Calculated properties

Crystal & Case & Theory & Shortest N(adsorbate)-W(surface) bond length [Å] \\
\hline
NH$_{2}$ on O-precovered W(110) (half monolayer, threefold hollows, 2×1 periodicity) & coverage 0.88 per nm², intact & vdW-DF2 & 2.18 \\